At the ωB97M-V//ωB97X-D3(BJ) level, loss of C₂H₄ from gas-phase SnCl₂(C₂H₄)⁺ to form SnCl₂⁺ (remark: not checked against measurements) shows a dissociation energy at 0 K of 1.33 eV.
At the RPBE + Boltzmann transport with electron-phonon scattering level, MgHg₂ (No. 139) (remark: the same calculation in r2SCAN missed its lab check; may not be converged) shows a phonon-limited resistivity at 295 K (along a) of 21.1 μΩ cm, a phonon-limited resistivity at 295 K (along c) of 28.3 μΩ cm, a phonon-limited resistivity at 295 K (from the conductivity's mean over directions) of 23.0 μΩ cm and an electron mean free path at 295 K, as ρλ over the phonon-limited resistivity of 6.06 nm.
According to harmonic transition-state theory on r2SCAN+rVV10//rev-vdW-DF2, surface decomposition of SiClI* to SiCl* + I* on the Si termination of NiSi₂(111) (remark: the same calculation in rev-vdW-DF2 missed its lab check on barriers; no saddle, as the path falls straight to the products) has a log10 of the forward rate constant in s⁻¹ (200 °C) of 13.0, a log10 of the forward rate constant in s⁻¹ (300 °C) of 13.1, a log10 of the forward rate constant in s⁻¹ (400 °C) of 13.0 and a log10 of the backward rate constant in s⁻¹ (300 °C, per site at unit coverages) of 10.2.
At the scalar-relativistic MP2 level, an isolated pair of neutral Zr and Tc atoms (lowest electronic state found, relative to the separate atoms) (remark: not checked against measurements) shows an interaction energy (0.3 Å apart) of 10343.3 eV, an interaction energy (0.6 Å apart) of 1404.8 eV, an interaction energy (0.7 Å apart) of 840.5 eV, an interaction energy (0.8 Å apart) of 508.7 eV, an interaction energy (0.9 Å apart) of 302.6 eV and an interaction energy (1 Å apart) of 178.4 eV.
According to B2GP-PLYP-D3(BJ)//ωB97X-D3(BJ), the gas-phase dissociative ionization e⁻ + ZnMe(NCO) → Zn(NCO) + CH3⁺ + 2 e⁻ (remark: not checked against measurements) has a thermochemical threshold energy at 0 K of 13.03 eV.
At the RPBE ΔSCF on r2SCAN+rVV10 geometries level, a Cl atom (in CH3Cl2Si; bonded to Si, and to Ni of the surface) of reacted SiMeCl3 (split into CH3Cl2Si (on Ni and Si) and Cl (on Si)) on bare (010) surface of NiSi (space group Pnma, b < a and b < c) (coverage 0.89 per nm²) (remark: not checked against measurements; the thin slab distorts; the surface is metastable, as it has a lower form; other products may be lower) shows a core-level Cl 2p3/2 binding-energy shift (relative to Cl bonded to Si in gaseous SiMeCl3, after adding the adsorbate-free surface's work function) of -2.12 eV.
At the r2SCAN-D4//ωB97X-D3(BJ) level, the gas-phase dissociative electron attachment e⁻ + AlCl3(NHMe2) → AlCl2(NHMe2)⁻ + Cl (remark: not checked against measurements) shows a thermochemical threshold energy at 0 K of 4.18 eV.
At the r2SCAN+rVV10//PBE0-D3(BJ) level, the gas-phase reaction Al(iPr-amd)Cl2 → Al(CH3)Cl2 + CH3CH(CH3)NCNCH(CH3)CH3 (iPr-amd: N,N'-diisopropylacetamidinate) (remark: the same calculation in ωB97M-V missed its lab check on main-group barriers; the saddle lies below the separated products; a bond opens before this saddle, over an unknown barrier) shows an activation enthalpy at 298 K (one step) of 233.7 kJ/mol.
At the r²SCAN level, Cl_O in amorphous In-Ga-Zn-O (In:Ga:Zn = 4:2:3) (at an O site originally bonded to Zn at 2.08 Å, In at 2.11 Å, In at 2.18 Å, In at 2.21 Å, Fermi level at the conduction band minimum, against ½Cl2 and ½O2) (remark: a learned potential made the glass; not checked against measurements; one site in one model; in a larger cell the conduction band may take its electrons) shows a formation energy (charge -1) of 4.11 eV.
At the HSE06-D3(BJ)//r2SCAN+rVV10 level, the reaction Si-H* + Si2Cl6 → Si-Si(SiCl3)Cl2* + HCl on H/Si(100)-(2×1) at one H per dimer atom (1.18 nm² cell) (remark: r2SCAN+rVV10 missed its lab check on barriers) shows an activation barrier (from the adsorbed state) of 1.87 eV and a transition-state energy (relative to the separated reactants) of 1.17 eV.
According to r2SCAN-D4//ωB97X-D3(BJ), the gas-phase dissociation LaCl2(NMe2) → LaCl2 + NMe2 (remark: not checked against measurements) has a bond dissociation energy at 0 K of 3.48 eV.
At the DD-PBE0 on HSE06 geometries level, the complex formed by a silicon atom occupying a gallium lattice site and a gallium vacancy in wurtzite GaN (No. 186) (charge +1, spin 3/2, about C1 symmetry, nucleus: Ga with 4 N at 1.92 to 1.98 Å, 4.75 Å from the atom with the most spin) (remark: a state with opposed spins is lower; the ground state is unsure) shows a quadrupole coupling eQVzz/h of ⁶⁹Ga of -15.3 MHz and a net spin on the atom (in its Voronoi cell) of -0.006 electrons.